- Bi3Pa5 (space group P6_3/mcm): r²SCAN+rVV10 mass density 13.24 g/cm^3, decomposition energy (negative if stable) 179 meV atom⁻¹, cohesive energy 5.30 eV atom⁻¹, N(EF) 1.20 per eV per atom
- Ca2InTaO6 (space group P21/c): PBE mass density 6.11 g/cm^3, decomposition energy (negative if stable) 1 meV atom⁻¹, cohesive energy 5.99 eV atom⁻¹